Calculated properties

## monoclinic PbVO3 (P21/m, monoclinic)
PBEsol+SOC results
largest atomic spin magnetic moment: 0.972 μB
max. abs. orbital moment on a single atom: 0.021 μB

## orthorhombic Lu2TiNbO7 (Cmcm, orthorhombic)
r2SCAN results
largest atomic spin magnetic moment: 0.936 μB

## cubic Cu4As6N12O (I-43m, cubic), at 6 GPa
HSE06 results
largest atomic spin magnetic moment: 0.549 μB

## tetragonal ordered Ba0.5Sr0.5FeO3 (P4/mmm, tetragonal), spins parallel
SCAN+rVV10 results
largest atomic spin magnetic moment: 3.396 μB

## breathing pyrochlore CuInCr4Se8, spins up-up-down-down
LDA results
largest atomic spin magnetic moment: 2.614 μB
E − E(FM start): 31.16 meV per Cr atom

## orthorhombic KMn2Br7 (Cmmm, orthorhombic)
r2SCAN results
remark: not the ground state; doubtful
largest atomic spin magnetic moment: 3.907 μB

## cubic Cs2InCrCl6 (Fm-3m, cubic), on the lattice of Cs2InCrBr6
PBEsol results
largest atomic spin magnetic moment: 2.804 μB

## cubic BaSrZrMnO6 (F-43m, cubic), spins up-up-down
r2SCAN results
largest atomic spin magnetic moment: 2.487 μB
energy difference ΔE with respect to the FM-initialised solution: -16.16 meV per Mn atom

## monoclinic ScVTa2O8 (P2, monoclinic)
HSEsol results
largest atomic spin magnetic moment: 1.850 μB

## hexagonal LaCmBr3Cl3 (P-6, hexagonal), -3% uniaxial strain along [11-20]
r2SCAN results
largest atomic spin magnetic moment: 6.537 μB

## tetragonal CrS2 (I-42d, tetragonal)
HSE06 results
largest atomic spin magnetic moment: 2.589 μB

## orthorhombic TiV2NbO8 (C222, orthorhombic)
HSE06 results
largest atomic spin magnetic moment: 1.468 μB

## Ba2UNiO6 (Fm-3m)
HSE06 results
largest atomic spin magnetic moment: 1.716 μB

## trigonal ordered CdMnSe0.5Te1.5 (P3m1, trigonal)
PBEsol results
largest atomic spin magnetic moment: 4.211 μB

## monoclinic Ca2RhZnO6 (C2/m, monoclinic)
MGGAC results
largest atomic spin magnetic moment: 1.535 μB

## monoclinic MgCrF5 (C2/c, monoclinic), spins parallel
HSE06 results
largest atomic spin magnetic moment: 2.853 μB

## monoclinic CrTaN2 (Cm, monoclinic)
HSE06 results
largest atomic spin magnetic moment: 2.701 μB

## triclinic CrPtF6 (P-1, triclinic), spins alternating (010) planes
r2SCAN results
largest atomic spin magnetic moment: 2.739 μB

## Ca3RuO6 (C2/m)
HSE06 results
largest atomic spin magnetic moment: 1.472 μB

## cubic Cs4MoS4 (P-43m, cubic)
PBEsol results
largest atomic spin magnetic moment: 1.334 μB

## monoclinic Mn6S3SeTe2 (Cm, monoclinic)
r2SCAN results
largest atomic spin magnetic moment: 4.496 μB

## orthorhombic CsMn2F5 (Imma, orthorhombic)
r2SCAN results
largest atomic spin magnetic moment: 4.610 μB

## orthorhombic MnAl2Ge (Cmcm, orthorhombic), spins alternating (001) planes
PBEsol+SOC results
largest atomic spin magnetic moment: 0.744 μB
max. abs. orbital moment on a single atom: 0.007 μB
energy referenced to the solution from a ferromagnetic initial guess: -4.03 meV per Mn atom

## trigonal Na2ReF6 (P-3m1, trigonal)
HSE06 results
largest atomic spin magnetic moment: 1.512 μB

## monoclinic ordered ZrVS3.5Se0.5 (Cm, monoclinic), on the lattice of Zr2Sn2S7Se
EV93 results
largest atomic spin magnetic moment: 1.358 μB

## rhombohedral VMoS2Se2 (R3m, rhombohedral), -0.8% biaxial strain in the (0001) plane
HSE06+D3(BJ) results
largest atomic spin magnetic moment: 1.169 μB

## tetragonal Mn7CuN2 (P4/mmm, tetragonal)
HSE06 results
largest atomic spin magnetic moment: 4.061 μB

## monoclinic MnRuBr6 (C2/m, monoclinic), -0.8% biaxial strain in the (010) plane
HSE06 results
largest atomic spin magnetic moment: 4.522 μB

## CrAlF6 (P4/mmm), spins parallel
DD-RSH-CAM results
largest atomic spin magnetic moment: 2.609 μB

## beta-oxygen (O)
PBEsol+SOC results
largest atomic spin magnetic moment: 0.805 μB
max. abs. orbital moment on a single atom: 0.000 μB

## Mn3N (P6322)
HSE06 results
largest atomic spin magnetic moment: 3.090 μB

## trigonal RbCrSe2O8 (P-3, trigonal), spins parallel
r2SCAN results
largest atomic spin magnetic moment: 2.832 μB